DFT results

When tetragonal F2Zn (+2.4% (001) biaxial strain) is calculated with PBE, the conduction-band effective mass is 0.44 m_0.
We ran LDA on Cl2F3K5 (R-3m, rhombohedral) (P = 3 GPa) and found that its conduction-band effective mass is 0.51 m_0.